First-principles data

When trifluoroacetylacetone (enol) adsorbed on bare C54-TiSi2(001) (coverage 0.64 per nm², intact) is calculated with rev-vdW-DF2 (remark: not checked against measurements; the thin slab distorts; the surface is metastable, as it has a lower form), the adsorption energy, negative when adsorption is favourable is -2.79 eV.
We ran HSE06 ΔSCF on r²SCAN geometries on silicon replacing zirconium neighboring germanium replacing zirconium in m-ZrO2 (charge 0, atom: Ge with 5 O at 1.82 to 1.95 Å, part of the defect) (remark: such values missed their lab check) and found that its Ge 2p core-level shift with respect to Ge_Zr in the 0 charge state is 0.02 eV.
When an O atom (in H5O3Si2; bonded to O and Si; accepting an H bond from O) of the adsorbed product of the step O-SiH2(SiH3)* + O3 → O-SiH(SiH3)(OOOH)* (earlier: Si3H8 binds at O-H and loses SiH3 as SiH4) on silanol-terminated SiO2 (α-cristobalite, (101) face) with 4.9 single ≡Si–OH sites per nm² (coverage 0.61 per nm²) is calculated with PBEsol ΔSCF on r²SCAN+rVV10 geometries (remark: its lab check passed, but had no case like this; the product may have lower forms; less sure, as electrons probably drifted into a level that the hole pulls down), the binding energy Eb of the oxygen 1s level with respect to the vacuum level of the surface without adsorbates (calibrated to one measured line) is 538.46 eV and the O 1s chemical shift referenced to the substrate's own O 1s line is 0.52 eV.
We ran r²SCAN ΔSCF on beryllium replacing carbon in 4H-SiC (4H polytype, charge -2, on the C site with 4 Si at 1.89 Å, atom: C with 4 Si at 1.84 to 1.91 Å, 3.1 Å from the defect) (remark: such values missed their lab check; metastable, as the same atoms form a lower defect) and found that its C 1s core-level shift relative to the same site in the perfect crystal is -0.98 eV, its C 1s binding energy minus its site-averaged value in the defect-free lattice is -0.96 eV, its initial-state contribution to the C 1s core-level shift relative to the same site in the perfect crystal is -0.94 eV and its final-state contribution to the C 1s core-level shift relative to the same site in the perfect crystal is -0.04 eV.
We ran DD-PBE0 on HSE06 geometries on a lanthanum-site vacancy neighboring hafnium replacing lanthanum in A-type La2O3 (charge +1, spin 1/2, about C1 symmetry, nucleus: La with 7 O at 2.27 to 2.82 Å, 2.63 Å from the atom with the most spin) (remark: a lower, rearranged state exists) and found that its integrated spin magnetization in the atom's Voronoi volume is -0.004 electrons.
When an O atom (bonded to 3 Ga; 2.88 Å from the defect) at an O vacancy (charge 0; the missing O was bonded to 3 Ga; nearest metals Ga at 1.7 Å, Ga at 1.7 Å, Ga at 2.1 Å, Ga at 3.1 Å and Ga at 3.2 Å) in amorphous Ga2O3 is calculated with HSE06 on r²SCAN geometries (remark: such values missed their lab check; a learned potential made the glass; the sign means little, as η is near 1), the ¹⁷O C_Q is 3.95 MHz.
We ran ωB97X-D3(BJ) on the addition MoOCl4(g) + HF(g) → Mo(OH)Cl4F(g) and found that its activation entropy ΔS‡ at 298 K and 1 bar for the singlet pathway from isolated reactants is -142.3 J/(mol K) and its ZPE contribution to ΔH‡ relative to the separated reactants on the singlet surface is 1.1 kJ/mol.
When lanthanum replacing hafnium neighboring carbon replacing oxygen in monoclinic HfO2 (P21/c) (charge -2, spin 1/2, on the O site with 4 Hf at a mean 2.20 Å, about C1 symmetry) is calculated with PBEsol on HSE06 geometries, the net unpaired spin on all carbon atoms combined is 0.65 electrons, the net unpaired spin on all hafnium atoms combined is 0.07 electrons, the net unpaired spin on all lanthanum atoms combined is 0.09 electrons and the net unpaired spin on all oxygen atoms combined is 0.19 electrons.